Simulation summary

1. AlIn4AuTe8 (P-42m, #111): r2SCAN (remark: doubtful) c-axis lattice thermal conductivity at 300 K 0.435 W/m-K
2. Na3LiSe2 (P-4m2): r2SCAN conduction-band effective mass 0.27 mₑ
3. TiHfSi (P-62m, #189): r²SCAN+SOC density of electronic states g(E) within roughly 0.2 eV on either side of the Fermi level 0.479 states/eV per atom
4. LaSI (R-3m): r²SCAN+D3(BJ) formation energy from the elements -2.39 eV/atom
5. In4Sb3N (P-43m, #215): PET-OMAD-S (machine-learned potential) volume per atom 28.7 Å^3/atom
6. CaLi2SiSe4 (I-4, #82): LDA formation energy from the elements -1.07 eV/atom
7. W3Ta2Hf (P-3m1, #164): PET-OMat-S (machine-learned potential) lowest optical-branch frequency at the BZ center (negative for an imaginary mode) 98.16 1/cm
8. MgLaAuGe2 (I-4m2): r²SCAN-L density of electronic states g(E) within roughly 0.2 eV on either side of the Fermi level 0.517 states/eV per atom
9. GaPd2Sc3 (P4/mmm, #123): vdW-DF3-opt1 formation energy from the elements -0.85 eV/atom
10. moissanite-6H (silicon carbide), +1% biaxial strain in the (11-20) plane: r2SCAN out-of-plane strain ε⊥ for the (11-20) orientation -0.287 %
11. Al2In3N4As (R3m, #160): MS-B86bl (remark: doubtful) density of electronic states g(E) within roughly 0.2 eV on either side of the Fermi level 0.055 states/eV per atom
12. CsWBr6 (cesium hexabromotungstate(V)) (R-3m, #166), +3% biaxial strain in the (0001) plane: mBEEF volume per atom 38.6 Å^3/atom